Hf4MoAl3 [P4/mmm] | DFT-r2SCAN | N(EF) with SOC 0.52 per eV per atom